formula; space group; system; functional; remark; result
TaB2; P6/mmm; H migration by the interstitial mechanism; r2SCAN+rVV10 on rescaled r2SCAN geometries; "not checked against measurements; the real crystal is probably full of vacancies, unlike this ideal one"; "activation barrier for 3D migration neglecting zero-point vibrational energy 1.19 eV; migration energy Em for three-dimensional diffusion including r2SCAN ZPE 1.18 eV"
net deposition reaction IrF₆ (g) + 5⁄2 SiH₃Cl (g) -> IrSi (s) + 3⁄2 SiF₄ (g) + 5⁄2 H₂ (g) + 5⁄2 HCl (g); -; -; ωB97M(2) with measured sublimation enthalpies and rev-vdW-DF2's formation energy of the solid; the same calculation in ωB97M-V missed its lab check; reaction enthalpy ΔH at T = 298 K -14.71 eV
third intermediate in the aqueous cleavage of the Si-O bond of SiF3-OSi(OH)2F (a cluster model of SiO2) by HF2⁻; -; "3 further explicit waters, etchant at 1 mol/L, associative path; at this point: adduct"; B3LYP-D4/C-PCM; -; Si–O_LG distance (LG: leaving group) 1.925 Å
zinc-blende InP; F-43m; interstitial F, charge -1; DFT-r2SCAN; -; "F–In distance to the 4 nearest In neighbors 2.41 Å; F–In stretching force constant for the 4 nearest In neighbors 0.5 eV/Å²; F–P distance to the 6 nearest P neighbors 3.06 Å; F–P stretching force constant for the 6 nearest P neighbors 1.4 eV/Å²"
tetragonal (P42/nmc) ZrO2 with Al on 6.25% of the cation sites, Ge on 3.12% of the cation sites and compensating vacancies on 1.56% of the O sites; -; stress-free, one quasi-random Zr29Al2GeO63 cell; DFT-HSE06; "not checked against measurements; the tetragonal cell is distorted, and is tetragonal only on average"; computed Eg (counting any defect levels) 5.57 eV
electron-induced loss of a singly charged bromine cation from gas-phase InH₂Br leaving neutral InH₂ and 2 free electrons; -; -; CCSD(T)//ωB97X-D3(BJ); not checked against measurements; 0 K thermochemical threshold energy 15.34 eV
Cu in place of one Rh atom 5.2 Å below the Rh(110) surface; -; -; RPBE on rescaled rev-vdW-DF2 geometries; the same calculation in rev-vdW-DF2 missed its lab check on pure metals; energy to replace one rhodium atom with copper using the elemental solids as reservoirs 0.25 eV
CHCC surface species on tetragonal MoSi₂(110) with Mo and Si in the outermost layer; -; -; rev-vdW-DF2; this method missed its lab check; reaction energy of formation from gaseous CH₄ and gaseous H₂ 4.33 eV
YAG (Y₃Al₅O₁₂); -; boron on the yttrium site, atoms exchanged with reservoirs of the pure elements; DFT-HSE06; "a hybrid suits this metal reservoir poorly; not checked against measurements"; "defect formation energy with EF halfway between the VBM and CBM 6.62 eV; favored charge state for the Fermi level at the gap center 0.00 e; defect formation energy at the valence band maximum (q = +3) 5.22 eV; defect formation energy at the valence band maximum (q = +1) 5.57 eV; defect formation energy at the valence band maximum (q = 0) 6.62 eV; defect formation energy at the valence band maximum (q = -2) 18.57 eV"
a-SiO₂ functionalized with OH at 4.1 groups/nm²; -; "Si atom (in C4H12NSi; bonded to 2 H and N, and to O of the surface) of the adsorbed product of the step O-H* + SiH2(NEt2)2 → O-SiH2(NEt2)* + HNEt2, surface coverage 0.69 nm⁻²"; r2SCAN on r2SCAN+rVV10 geometries; "one small patch, and a learned potential made the glass; the surface is metastable, as it has a lower form; the product may have lower forms"; "ground-state Bader charge of Si 2.88 e; Bader charge on core-ionised Si, counting the hole's positive charge 2.49 e; ΔN_Bader of the adsorbate (core-hole state minus ground state, overestimates charge transfer) 0.23"
HfZrO4; Pc; interstitial N, polar orthorhombic phase, Hf and Zr in alternate (001) planes, charge -2, spin 1/2, about C1 symmetry, nucleus: Hf with 7 O at 2.06 to 2.35 Å and 1 N at 2.46 Å, 2.46 Å from the atom with the most spin; DFT-HSE06; "this charge is never the stable one; the isotropic part lacks core polarization"; "¹⁷⁷Hf isotropic hyperfine parameter a_iso 30.3 MHz; ¹⁷⁷Hf anisotropic hyperfine parameter b (A∥ = a + 2b) 4.88 MHz"
Pb2ZrTiO6; R3m; In on Zr's site; DFT-HSE06; this charge state isn't settled; "In–O nearest-neighbour bond length for charge +3 2.09 Å; off-center displacement of In (charge state +3) 0.22 Å; In–O nearest-neighbour bond length for charge -1 2.09 Å; off-center displacement of In (charge state -1) 0.07 Å"
otherwise hydrogen-passivated Si₀.₂₅Ge₀.₇₅(001)-2×1 surface; -; band of the antisymmetric deformation of GeH3 bonded to Si (4 modes per cell) at the reacting site after the step Ge2H6(g) → GeH3* + GeH3* (at the two atoms of one dimer (bare Si and bare Si)), A_cell = 2.5 nm²; rev-vdW-DF2; the product may have lower forms; ω_harm (intensity-weighted mean) 847 cm⁻¹
GaMe3 adsorbed on fluorinated monoclinic ZrO2(-111), with 18.0 F per nm²; -; coverage 0.75 per nm², intact; r2SCAN+rVV10; "not checked against measurements; the surface is metastable, as it has a lower form; a bond of the surface opens"; E_slab+ads − E_slab − E_ads,free -0.74 eV
Mg and Zr co-doped wurtzite AlN (4.17% and 4.17% of cation sites, respectively); -; zero stress, one Al₄₄Mg₂Zr₂N₄₈ special quasirandom structure (SQS), single-domain; DFT-PBEsol; not checked against measurements; "piezoelectric stress coefficient e33 1.80 C/m²; piezoelectric stress coefficient e31 -0.67 C/m²; piezoelectric stress coefficient e15 -0.34 C/m²; e31,eff of a substrate-clamped thin film -1.32 C/m²"
tetragonal Hf₀.₅Zr₀.₅O₂ in P42/nmc with Al at 3.12% and Y at 3.12% of the cation sites and O vacancies at 1.56% of the O sites for charge neutrality; -; cell and ions relaxed to zero stress, single Hf₁₅Zr₁₅AlYO₆₃ SQS cell; DFT-PBEsol; not checked against measurements; "pseudocubic lattice parameter, shortest axis 5.066 Å; intermediate pseudocubic lattice constant 5.067 Å; longest edge of the pseudocubic cell 5.167 Å"
amorphous Al₂O₃ with 7.2 OH per 100 Å² of surface; -; reaction O-H* + Ru(EtCp)(NC4H4) → O-Ru(EtCp)* + pyrrole (Ru(EtCp)(NC4H4) = (ethylcyclopentadienyl)(pyrrolyl)ruthenium), slab cell with a surface area of 1.11 nm²; HSE06-D3(BJ)//r2SCAN+rVV10; "not checked against measurements; one patch of a glass that a learned potential made; the slab has a lower form"; "energy of the adsorbed products relative to the separated reactants -0.41 eV; energy of the separated products relative to the separated reactants -0.33 eV; desorption energy of the gaseous by-product 0.08 eV"
Ti adatom on a free-standing 1H-WSe₂ monolayer with two neighbouring V_Se2 column vacancies, top and bottom Se missing in each; -; adatom at its adsorption site, supercell with 77 sheet atoms; HSE06+rVV10 on r2SCAN+rVV10 geometries; -; "HOMO energy relative to the vacuum level on the atom's side -5.04 eV; E_LUMO vs. vacuum level on the side with the atom -4.17 eV"
reaction Mo((CH3)3CN)2(N(CH3)2)2* → Mo((CH3)3CN)(N(CH3)2)2* + (CH3)3CN* on Mo(110) precovered with 3.4 C2H5 per nm²; -; lateral cell area: 1.75 nm²; RPBE//rev-vdW-DF2; -; "TS energy vs. gas-phase reactant 3.57 eV; change in apparent activation energy relative to the clean surface, both measured from the gas phase 3.80 eV"
ZrO₂ in the tetragonal P42/nmc phase with 12.5% silicon substitution on the cation sublattice; -; cell and ions relaxed to zero stress, single Zr₂₈Si₄O₆₄ SQS cell; DFT-PBEsol; "not checked against measurements; the tetragonal cell is distorted, and is tetragonal only on average"; computed Eg (counting any defect levels) 3.93 eV
pair of neutral Kr and Sn atoms in vacuum; -; lowest potential curve found, separated-atom asymptote set to zero; scalar-relativistic r2SCAN; not checked against measurements; "pair potential V(r) at r = 1.3 Å 67.66 eV; pair potential V(r) at r = 1.4 Å 46.98 eV; pair potential V(r) at r = 1.5 Å 32.68 eV; pair potential V(r) at r = 1.6 Å 22.72 eV; pair potential V(r) at r = 1.8 Å 10.94 eV; pair potential V(r) at r = 2 Å 5.201 eV"
initially bare monoclinic HfO2(-111), after replacing 6.9 O per nm² by 2 Br each; -; reaction O(surface) + 2 HBr(g) → 2 Br(surface) + H2O(g), 1.31 nm² cell; RPBE//r2SCAN+rVV10; "not checked against measurements; a rebuilt layer, which a real surface needn't reach"; "ΔEr averaged over coverage from 0 to this value -0.01 eV; coverage-averaged reaction energy, 5.3 nm⁻² → this coverage 0.67 eV"
reaction Al(N(CH3)2)3* → Al(N(CH3)2)2* + N(CH3)2* on Al-terminated Al3Ti(110); -; -; harmonic transition-state theory on rev-vdW-DF2; "this method missed its lab check on barriers; the saddle has no imaginary mode on a rigid slab; the barrier may be too low, as DFT didn't follow the whole path"; "log10(k1/s⁻¹), forward step, T = 200 °C 6.0; log10(k1/s⁻¹), forward step, T = 300 °C 7.2; log10(k1/s⁻¹), forward step, T = 400 °C 8.1; log10 of the backward rate constant in site⁻¹ s⁻¹ at 300 °C and unit coverages 3.0; log10 of the reactive uptake coefficient per gas-surface collision at T = 300 °C 0.0"
isolated Ni adatom on H-terminated Si(100)-(2×1) (one H per dimer atom); -; -; transition-state theory on HSE06//r2SCAN+rVV10 with r2SCAN+rVV10's prefactor; "the same calculation in r2SCAN+rVV10 missed its lab check on barriers; the adatom is metastable, as it's lower once it enters or rearranges the surface; it lies within the top layers, so is no ordinary adatom"; "adatom hop rate per path along the easy diffusion direction at 25 °C 1e-07 s⁻¹; adatom hop rate per path along the easy diffusion direction at 100 °C 0.0011 s⁻¹; adatom hop rate per path along the easy diffusion direction at 250 °C 46 s⁻¹; adatom hop rate per path along the easy diffusion direction at 400 °C 17000 s⁻¹"